| formula | functional | remark | result |
|---|---|---|---|
| interface of AlAs₁₋ₓSbₓ (x = 0.6875) with InₓAl₁₋ₓAs (x = 0.9375) on a (001) InAs₀.₅P₀.₅ substrate | HSE06 + SOC | - | electron barrier from the first layer into the second -1.131 eV; hole barrier from the first layer into the second 0.091 eV; calculated first layer's gap 1.490 eV; calculated second layer's gap 0.449 eV |
| interface of AlN with AlₓGa₁₋ₓN (x = 0.25) on a (0001) AlN substrate | HSE06 + SOC | - | electron barrier from the first layer into the second -1.143 eV; calculated first layer's gap 5.636 eV; calculated second layer's gap 3.856 eV |
| interface of GaN with InₓAl₁₋ₓN (x = 0.0625) on a (0001) AlN substrate | HSE06 + SOC | - | electron barrier from the first layer into the second 0.957 eV; calculated first layer's gap 3.325 eV; calculated second layer's gap 4.974 eV |
| interface of KNbₓSb₁₋ₓO₃ (x = 0.5) with YₓBi₁₋ₓScO₃ (x = 0.5) on a (001) SrTiO₃ substrate | a dielectric-dependent hybrid + SOC | this method failed a lab check: barrier for electrons | electron barrier from the first layer into the second 0.667 eV |
| KNbO3/SrZr0.25Ti0.75O3 on SrTiO3(001) | a dielectric-dependent hybrid + SOC | this method failed a lab check: barrier for electrons | electron barrier from the first layer into the second 0.662 eV |
| interface of GaSb with Al₀.₅Ga₀.₅As₀.₅Sb₀.₅ on a (110) GaSb substrate | HSE06 + SOC | - | electron barrier from the first layer into the second -0.189 eV; hole barrier from the first layer into the second 0.375 eV; calculated first layer's gap 0.593 eV; calculated second layer's gap 0.779 eV |
| interface of CaₓPb₁₋ₓGeO₃ (x = 0.5) with LaAlO₃ on a (001) Ca₀.₅Pb₀.₅GeO₃ substrate | a dielectric-dependent hybrid + SOC | this method failed a lab check: barrier for electrons | electron barrier from the first layer into the second 2.612 eV |
| In0.25Al0.75As/AlP on AlAs0.9375P0.0625(001) | HSE06 + SOC | - | electron barrier from the first layer into the second -0.501 eV; hole barrier from the first layer into the second 0.589 eV; calculated first layer's gap 1.794 eV; calculated second layer's gap 1.882 eV |
| interface of GaAs₁₋ₓPₓ (x = 0.1875) with Al₀.₃₇₅Ga₀.₆₂₅As₀.₈₇₅P₀.₁₂₅ on a (001) GaAs₀.₈₇₅Sb₀.₁₂₅ substrate | HSE06 + SOC | - | electron barrier from the first layer into the second 0.247 eV; hole barrier from the first layer into the second 0.202 eV; calculated first layer's gap 1.311 eV; calculated second layer's gap 1.760 eV |
| interface of Al₀.₁₂₅Ga₀.₈₇₅As₀.₆₂₅P₀.₃₇₅ with AlₓGa₁₋ₓAs (x = 0.75) on a (001) GaAs substrate | HSE06 + SOC | - | electron barrier from the first layer into the second -0.027 eV; hole barrier from the first layer into the second 0.253 eV; calculated first layer's gap 1.734 eV; calculated second layer's gap 1.961 eV |
| Hg0.0625Cd0.1875Mg0.75Se/Cd0.5625Mg0.4375S0.9375Te0.0625 on InP(001) | HSE06 + SOC | - | electron barrier from the first layer into the second -0.151 eV; hole barrier from the first layer into the second 0.069 eV; calculated first layer's gap 2.605 eV; calculated second layer's gap 2.523 eV |
| Ba0.5Sr0.5ZrO3/PbHfO3 on PbHfO3(001) | a dielectric-dependent hybrid + SOC | this method failed a lab check: barrier for electrons | electron barrier from the first layer into the second -0.885 eV |